Computed values

With r2SCAN+rVV10, we obtain for cubic strontium bismuth bromide Sr₄Bi₃Br in Pm3̄m a least plasma energy over polarisations of 2.59 eV, a ratio of the second-greatest to the greatest of the three principal plasma energies of 1, a share of sunlight that a flat surface absorbs of 64 %, a transmittance of daylight through a film 200 nm thick of 7 %, a plasmonic quality −ε1/ε2 at 555 nm of 0.00 and a reflectance at 555 nm of 13 %. Calculations on monoclinic barium bismuth oxide Ba₅Bi₆O₁₈ in C2/m with r2SCAN yield a least plasma energy over polarisations of 2.61 eV, a ratio of the second-greatest to the greatest of the three principal plasma energies of 0.98, a share of sunlight that a flat surface absorbs of 55 %, a transmittance of daylight through a film 10 nm thick of 88 %, a plasmonic quality −ε1/ε2 at 633 nm of 0.00 and a reflectance at 633 nm of 2 %. With r2SCAN+rVV10, we obtain for cubic Ba₃NTe in Pm3̄m a least plasma energy over polarisations of 3.47 eV, a ratio of the second-greatest to the greatest of the three principal plasma energies of 1, a share of sunlight that a flat surface absorbs of 65 %, a transmittance of daylight through a film 200 nm thick of 12 %, a plasmonic quality −ε1/ε2 at 555 nm of 0.00 and a reflectance at 555 nm of 7 %. Calculations on orthorhombic Al₁₅Si₃P₁₁ in Pmm2 with r2SCAN yield a least plasma energy over polarisations of 0.00 eV, a ratio of the second-greatest to the greatest of the three principal plasma energies of 1, a share of sunlight that a flat surface absorbs of 70 %, a transmittance of daylight through a film 200 nm thick of 9 %, a plasmonic quality −ε1/ε2 at 555 nm of 0.00 and a reflectance at 555 nm of 32 %. With r2SCAN, we obtain for tetragonal sodium calcium lanthanum telluride Na₆CaLaTe₂ in P4/nmm a least plasma energy over polarisations of 1.10 eV, a ratio of the second-greatest to the greatest of the three principal plasma energies of 1, a share of sunlight that a flat surface absorbs of 28 %, a transmittance of daylight through a film 10 nm thick of 83 %, a plasmonic quality −ε1/ε2 at 800 nm of 3.59 and a reflectance at 800 nm of 85 %. Calculations on Ca3La2C10 in Immm with r2SCAN yield a least plasma energy over polarisations of 2.86 eV, a ratio of the second-greatest to the greatest of the three principal plasma energies of 0.74, a share of sunlight that a flat surface absorbs of 49 %, a transmittance of daylight through a film 10 nm thick of 96 %, a plasmonic quality −ε1/ε2 at 633 nm of 0.00 and a reflectance at 633 nm of 21 %. Calculations on TiNiPt2 in P4/mmm (wavelength: 633, thickness: 10) with r2SCAN yield a least plasma energy over polarisations of 2.41 eV, a ratio of the second-greatest to the greatest of the three principal plasma energies of 1, a reflectance at 633 nm of 63 %, a plasmonic quality −ε1/ε2 at 633 nm of 0.00, a lightness L* of 84 and a redness a* of -1. Calculations on tetragonal Bi₅Ga₂O₅F₆ in P4/mmm (wavelength: 555, thickness: 200) with r2SCAN yield a least plasma energy over polarisations of 0.00 eV, a ratio of the second-greatest to the greatest of the three principal plasma energies of 1, a width of the clear window above the lowest plasmon of 0.01 eV, a reflectance at 555 nm of 22 %, a plasmonic quality −ε1/ε2 at 555 nm of 0.00 and a lightness L* of 55. Calculations on tetragonal Na₂SnBi intermetallic in P4/mmm with r2SCAN+rVV10 yield a least plasma energy over polarisations of 3.37 eV, a ratio of the second-greatest to the greatest of the three principal plasma energies of 1, a share of sunlight that a flat surface absorbs of 25 %, a transmittance of daylight through a film 10 nm thick of 71 %, a plasmonic quality −ε1/ε2 at 1550 nm of 2.18 and a reflectance at 1550 nm of 84 %. With r2SCAN, we obtain for trigonal lutetium zirconium nitride Lu₂ZrN₃ in P3̄m1 a least plasma energy over polarisations of 3.31 eV, a ratio of the second-greatest to the greatest of the three principal plasma energies of 1, a share of sunlight that a flat surface absorbs of 48 %, a transmittance of daylight through a film 200 nm thick of 11 %, a plasmonic quality −ε1/ε2 at 555 nm of 0.00 and a reflectance at 555 nm of 8 %. With r2SCAN, we obtain for rhombohedral Hf₄Ta₃Mo₄Os intermetallic in R3m (wavelength: 633, thickness: 10) a least plasma energy over polarisations of 3.33 eV, a ratio of the second-greatest to the greatest of the three principal plasma energies of 1, a reflectance at 633 nm of 63 %, a plasmonic quality −ε1/ε2 at 633 nm of 0.00, a lightness L* of 84 and a redness a* of -1. With r2SCAN+D4, we obtain for Y5ZrN4F4 in P2/m a least plasma energy over polarisations of 0.51 eV, a ratio of the second-greatest to the greatest of the three principal plasma energies of 0.95 and a share of sunlight that a flat surface absorbs of 46 %. With r2SCAN, we obtain for tetragonal strontium titanium tantalum oxide Sr₄TiTa₃O₁₂ in P4/mmm a least plasma energy over polarisations of 4.04 eV, a ratio of the second-greatest to the greatest of the three principal plasma energies of 1, a share of sunlight that a flat surface absorbs of 42 %, a transmittance of daylight through a film 10 nm thick of 95 %, a plasmonic quality −ε1/ε2 at 633 nm of 2.21 and a reflectance at 633 nm of 66 %. Calculations on monoclinic calcium zirconium nitride Ca₄ZrN₃ in P2₁/m (wavelength: 633, thickness: 10) with r2SCAN yield a least plasma energy over polarisations of 0.37 eV, a ratio of the second-greatest to the greatest of the three principal plasma energies of 0.64, a width of the clear window above the lowest plasmon of 0.00 eV, a reflectance at 633 nm of 19 %, a plasmonic quality −ε1/ε2 at 633 nm of 0.00 and a lightness L* of 51. Calculations on monoclinic W₆O₁₅N in Cm with r2SCAN yield a least plasma energy over polarisations of 0.99 eV, a ratio of the second-greatest to the greatest of the three principal plasma energies of 0.74, a share of sunlight that a flat surface absorbs of 57 %, a transmittance of daylight through a film 200 nm thick of 11 %, a plasmonic quality −ε1/ε2 at 555 nm of 0.00 and a reflectance at 555 nm of 23 %. Calculations on cubic magnesium titanium nitride MgTi₃N₄ in Pm3̄m with r2SCAN yield a least plasma energy over polarisations of 5.61 eV, a ratio of the second-greatest to the greatest of the three principal plasma energies of 1, a share of sunlight that a flat surface absorbs of 48 %, a transmittance of daylight through a film 10 nm thick of 70 %, a plasmonic quality −ε1/ε2 at 633 nm of 0.00 and a reflectance at 633 nm of 10 %. With r2SCAN, we obtain for tetragonal KLiMgSbP in P4/nmm a least plasma energy over polarisations of 0.12 eV, a ratio of the second-greatest to the greatest of the three principal plasma energies of 1, a share of sunlight that a flat surface absorbs of 46 %, a plasmonic quality −ε1/ε2 at 1064 nm of 3.18, a reflectance at 1064 nm of 67 % and a contrast of the reflectance between polarisations at 1064 nm of 71 points. Calculations on Sc3S4 in Cmmm (wavelength: 1064, thickness: 10) with PBEsol yield a least plasma energy over polarisations of 3.52 eV, a ratio of the second-greatest to the greatest of the three principal plasma energies of 0.97, a width of the clear window above the lowest plasmon of 0.86 eV, a reflectance at 1064 nm of 51 %, a plasmonic quality −ε1/ε2 at 1064 nm of 1.42 and a lightness L* of 59. Calculations on trigonal barium lanthanum zinc telluride Ba₂LaZnTe₂ in P3̄m1 (wavelength: 633, thickness: 10) with r2SCAN yield a least plasma energy over polarisations of 1.53 eV, a ratio of the second-greatest to the greatest of the three principal plasma energies of 0.86, a reflectance at 633 nm of 16 %, a plasmonic quality −ε1/ε2 at 633 nm of 0.00, a lightness L* of 42 and a redness a* of 11. With r2SCAN, we obtain for rhombohedral yttrium scandium telluride Y₆Sc₇Te₁₄ in R3̄ (wavelength: 633, thickness: 10) a least plasma energy over polarisations of 3.22 eV, a ratio of the second-greatest to the greatest of the three principal plasma energies of 0.94, a reflectance at 633 nm of 14 %, a plasmonic quality −ε1/ε2 at 633 nm of 0.00, a lightness L* of 44 and a redness a* of 5. With PBEsol, we obtain for orthorhombic lithium copper silicide LiCuSi in Pnma (wavelength: 532, thickness: 10) a least plasma energy over polarisations of 3.96 eV, a ratio of the second-greatest to the greatest of the three principal plasma energies of 0.87, a width of the clear window above the lowest plasmon of 0.00 eV, a reflectance at 532 nm of 69 %, a plasmonic quality −ε1/ε2 at 532 nm of 0.83 and a lightness L* of 87. Calculations on Ta4N5 in I4/m with r2SCAN+rVV10 yield a least plasma energy over polarisations of 2.99 eV, a ratio of the second-greatest to the greatest of the three principal plasma energies of 0.36, a share of sunlight that a flat surface absorbs of 36 %, a transmittance of daylight through a film 10 nm thick of 20 %, a plasmonic quality −ε1/ε2 at 633 nm of 0.06 and a reflectance at 633 nm of 68 %. Calculations on rhombohedral NaSc₂ZrO₂N₂ in R3̄m with r2SCAN+rVV10 yield a least plasma energy over polarisations of 0.02 eV, a ratio of the second-greatest to the greatest of the three principal plasma energies of 1, a share of sunlight that a flat surface absorbs of 48 %, a transmittance of daylight through a film 10 nm thick of 97 %, a plasmonic quality −ε1/ε2 at 633 nm of 7.33 and a reflectance at 633 nm of 79 %. Calculations on Ti3O4F in Immm with r2SCAN yield a least plasma energy over polarisations of 2.04 eV, a ratio of the second-greatest to the greatest of the three principal plasma energies of 0.73, a share of sunlight that a flat surface absorbs of 42 %, a transmittance of daylight through a film 200 nm thick of 0.00 %, a plasmonic quality −ε1/ε2 at 555 nm of 2.24 and a reflectance at 555 nm of 51 %.